Computed values

According to PBEsol+D3(BJ), rhombohedral BiCs4Na4Sb3Tl4 [R3m, no. 160] (remark: doubtful: it includes the strain energy of another functional's geometry) has an alloy formation enthalpy from the R3m parent compounds CsNaTlBi and CsNaTlSb of 0.330 meV atom⁻¹.

At the HISS level, the (0 1 0) face of monoclinic Fe3Si4 [C2/m, no. 12] (d_slab = 7.2 Å) shows a workfunction of 4.54 eV.

According to DFT (PBEsol), Te_In^{0} (site 2 of 2) in monoclinic Ga2In3Te5 [C2/m, no. 12] (30-atom supercell, referenced to the pure elements) has a formation energy of 0.83 eV.

At the TASK level, orthorhombic AsMgP [Pna21, no. 33] shows a theoretical bandgap of 1.99 eV.